{"compound": "MgP₄O₆Cl₁₀", "space_group": "P-1, no. 2", "method": "r2SCAN+rVV10", "bulk modulus [GPa]": 10}
{"compound": "Y₃HgTe₂", "space_group": "Immm, no. 71", "method": "r2SCAN+rVV10", "bulk modulus [GPa]": 65}
{"compound": "InSb", "method": "PBEsol", "bulk modulus [GPa]": 43, "observed": "bulk modulus 48 GPa (zincblende, low-temperature limit)"}
{"compound": "ErIrSn", "space_group": "P-62m, no. 189", "method": "r2SCAN", "bulk modulus [GPa]": 134}
{"compound": "Na₃MoO₄", "space_group": "P-1, no. 2", "method": "r2SCAN+U", "bulk modulus [GPa]": 66}
{"compound": "CrVMoO₇", "space_group": "P-1, no. 2", "method": "r2SCAN+U", "bulk modulus [GPa]": 87}
{"compound": "Ca4N2S", "space_group": "Cmcm", "method": "r2SCAN", "bulk modulus [GPa]": 71}
{"compound": "CaTi₅O₁₁", "space_group": "Pnma, no. 62", "method": "r2SCAN+U", "bulk modulus [GPa]": 177}
{"compound": "BiSc6S4", "space_group": "Cmcm", "method": "r2SCAN+rVV10", "bulk modulus [GPa]": 94}
{"compound": "Fe₆Ga₂Al", "space_group": "C2/m, no. 12", "method": "r2SCAN", "bulk modulus [GPa]": 156}
{"compound": "Fe4Ni", "space_group": "Fmmm", "method": "r2SCAN", "bulk modulus [GPa]": 181, "observed": "Fe0.8Ni0.2 (alloy, ε (hcp), P63/mmc): bulk modulus 171.8 GPa (high-pressure phase, extrapolated to zero pressure, diamond-anvil XRD)"}
{"compound": "Li23CuMn4Cl32", "space_group": "C2/m", "method": "r2SCAN+U", "bulk modulus [GPa]": 31}
{"compound": "Ti₂CBi", "space_group": "P6₃/mmc, no. 194", "method": "r2SCAN", "bulk modulus [GPa]": 123}
{"compound": "Cs₃RbCu₄(SO₄)₈", "space_group": "P-1, no. 2", "method": "r2SCAN+U", "bulk modulus [GPa]": 36}
{"compound": "VFeH", "space_group": "Pmma, no. 51", "method": "r2SCAN", "bulk modulus [GPa]": 162}
{"compound": "LiTlMgSe₃", "space_group": "Cm, no. 8", "method": "r2SCAN+rVV10", "bulk modulus [GPa]": 37}
{"compound": "Pb₂Bi₂Te₅", "space_group": "P-3m1, no. 164", "method": "r2SCAN+rVV10", "bulk modulus [GPa]": 34}
{"compound": "V₂MoRu", "space_group": "Fm-3m, no. 225", "method": "PBEsol", "bulk modulus [GPa]": 265}
{"compound": "Sc₁₆PdCu₃₂Ga₁₅", "space_group": "Im-3m, no. 229", "method": "r2SCAN", "bulk modulus [GPa]": 120}
{"compound": "TiPt₁₂In₃", "space_group": "Im-3m, no. 229", "method": "r2SCAN", "bulk modulus [GPa]": 226}
{"compound": "LuRu3B2", "space_group": "P6/mmm", "method": "PBEsol", "bulk modulus [GPa]": 248}
{"compound": "Ba₂YCoO₅", "space_group": "P2₁/c, no. 14", "method": "r2SCAN+U", "bulk modulus [GPa]": 87}
{"compound": "C14 NbMn₂", "system": "non-spin-polarized", "method": "r2SCAN", "bulk modulus [GPa]": 264}
{"compound": "Zn₃BeSe₄", "space_group": "P-43m, no. 215", "method": "r2SCAN+rVV10", "bulk modulus [GPa]": 71}
{"compound": "ThZn₃Ga", "space_group": "I4mm, no. 107", "method": "r2SCAN", "bulk modulus [GPa]": 100}
{"compound": "Mn₂Ru₄GaGe", "space_group": "R-3m, no. 166", "method": "r2SCAN", "bulk modulus [GPa]": 231}
{"compound": "Li3GdAs2", "space_group": "P-3m1", "method": "r2SCAN", "bulk modulus [GPa]": 57}
{"compound": "MgCdZn2Te4", "space_group": "I-42m", "method": "r2SCAN+rVV10", "bulk modulus [GPa]": 46}
{"compound": "Sr₂CaAg", "space_group": "Pnma, no. 62", "method": "r2SCAN", "bulk modulus [GPa]": 19}
{"compound": "Sr16Ni15MnO48", "space_group": "Cm", "method": "r2SCAN+U", "bulk modulus [GPa]": 95}
{"compound": "LaSn₅", "space_group": "P4/mmm, no. 123", "method": "r2SCAN+rVV10", "bulk modulus [GPa]": 57}
{"compound": "Sm₃GaS₆", "space_group": "Cmc2₁, no. 36", "method": "r2SCAN", "bulk modulus [GPa]": 67}